harmonic transition-state theory on rev-vdW-DF2 predicts that dissociation of adsorbed Si2H6 into 2 SiH3* on Si-terminated NbSi2(10-12) precovered with 3.9 N(CH3)2 nm⁻² (lateral cell area: 1.53 nm²) (remark: this method missed its lab check on clean surfaces' barriers; the layer rearranges into a higher form than its reference, and a lower one may exist; an adsorbed state may be short-lived; an earlier saddle may be higher) has a base-10 logarithm of the forward reaction rate constant in s⁻¹ at 200 °C of 10.2, a base-10 logarithm of the forward reaction rate constant in s⁻¹ at 300 °C of 10.4 and a base-10 logarithm of the forward reaction rate constant in s⁻¹ at 400 °C of 10.6.